monoclinic HfO2 (P21/c), W on Hf's site next to interstitial O, charge -1, spin 1/2, about C1 symmetry, nucleus: O with 1 W at 1.96 Å and 3 Hf at 2.18 to 2.83 Å, 1.96 Å from the atom with the most spin | DD-PBE0 on HSE06 geometries | isotropic ¹⁷O hyperfine constant A_iso: -1.12 MHz | electron–nuclear dipolar coupling constant T for ¹⁷O (A∥ = A_iso + 2T): -6.15 MHz | nuclear quadrupole coupling constant of ¹⁷O: -3.64 MHz | atomic spin population (Voronoi partitioning): 0.032 electrons
monoclinic ZrO₂, pair made of a Nb atom occupying a Zr lattice site and a Ga atom occupying a Zr lattice site (Nb_Zr–Ga_Zr), charge -1, spin 1/2, about C1 symmetry, nucleus: O with 1 Nb at 2.00 Å and 2 Zr at 2.10 to 2.14 Å, 2.0 Å from the atom with the most spin | DD-PBE0 on HSE06 geometries | isotropic ¹⁷O hyperfine constant A_iso: 3.85 MHz | electron–nuclear dipolar coupling constant T for ¹⁷O (A∥ = A_iso + 2T): -3.53 MHz | atomic spin population (Voronoi partitioning): 0.025 electrons